Computed values

CoSi$_2$ [Fm$\bar{3}$m], cleavage along a (111) plane doped with W at Co sites, C1 fluorite type, W density 2.05 nm⁻² (1/4 planar primitive cells), cell kept neutral, split between atomic planes 1.53 Å apart, Si as the outermost layer on each side by RPBE on rescaled r²SCAN geometries (remark: not checked against measurements) => change in relaxed work of separation per W atom (bulk-to-surface segregation energy, negative if embrittling) -0.71 eV, relative change in relaxed W$_{sep}$ vs. the pure crystal -8.6 %, Griffith work of fracture after relaxation (both fracture surfaces together) 2.40 J m-2